{"compound": "In3Al2SbTe6", "space_group": "C2/m", "method": "PBEsol", "remark": "without LO-TO splitting", "top zone-centre optical mode [1/cm]": 226}
{"compound": "BaAl2O4", "space_group": "Ama2", "system": "+2% biaxial strain in the (001) plane", "method": "rigid-ion Morse (force field)", "E_strain [meV atom⁻¹]": 5.983, "mean biaxial stress (tension positive) [GPa]": 3.252}
{"compound": "Au8Al", "space_group": "I4/mmm", "method": "EAM (force field)", "mean atomic volume [Å3/atom]": 17.0}
{"compound": "CsNaSe", "space_group": "P-6m2", "method": "HSE06", "lowest optical phonon frequency at Γ (imaginary shown as negative) [1/cm]": 51.40}
{"compound": "Pd5Sn", "space_group": "C2/m", "method": "HSE06", "remark": "without LO-TO splitting", "top zone-centre optical mode [1/cm]": 213}
{"compound": "HgInAlTe4", "space_group": "I-4", "method": "PET-MAD-S 1.6 (machine-learned potential)", "ΔE_f [eV/atom]": -0.46}
{"compound": "Y2HfN3", "space_group": "C2/m", "method": "SCAN+rVV10", "density of states within about 0.4 eV of the Fermi energy [states/eV per atom]": 0.174}
{"compound": "NbIrPb", "space_group": "F-43m", "method": "PBEsol", "ΔE_f [eV/atom]": -0.14}
{"compound": "InGaO3", "space_group": "Cmc2_1", "system": "uniaxial [100] strain of -1.5%", "method": "HSE06+D3(BJ)", "theoretical lowest direct band-gap energy E_dir [eV]": 3.549, "E_strain [meV atom⁻¹]": 1.894, "axial stress under uniaxial loading (tensile positive) [GPa]": -3.349, "lab value": "unstrained InGaO3 (β-Ga2O3 type, C2/m): band gap = 3.3 eV (approximate)"}
{"compound": "Al2InGaN4", "space_group": "Amm2", "method": "HSE06", "theoretical density [g cm⁻³]": 5.175, "mean distance to the closest neighbouring atom [Å]": 1.927, "unit-cell parameter a [Å]": 3.216, "lattice parameter b [Å]": 6.450, "cell length c [Å]": 9.112, "avg. NN distance at the Al site (4 neighbors) [Å]": 1.910}
{"compound": "H2InCl5", "space_group": "P1", "method": "rVV10", "theoretical energy band gap [eV]": 2.91}
{"compound": "Ba2AgN", "space_group": "R3m", "method": "PBEsol", "ΔE_f [eV/atom]": -0.34}
{"compound": "NbOI3 (niobium(V) oxytriiodide)", "space_group": "C2/m", "method": "DD-PBE0", "theoretical energy band gap [eV]": 1.38}
{"compound": "SrPtWO6", "space_group": "P312", "method": "PET-OMAD-S (machine-learned potential)", "mean atomic volume [Å3/atom]": 14.0}
{"compound": "NbRuRhGa", "space_group": "F-43m", "method": "r2SCAN", "remark": "without LO-TO splitting", "top zone-centre optical mode [1/cm]": 188}
{"compound": "A15 Ti3Pd", "method": "r2SCAN", "theoretical density [g cm⁻³]": 6.482, "mean distance to the closest neighbouring atom [Å]": 2.595, "unit-cell parameter a [Å]": 5.041, "average distance d_avg from Pd to the 12 nearest atoms [Å]": 2.818, "lab value": "a = 5.055 Å (A15)"}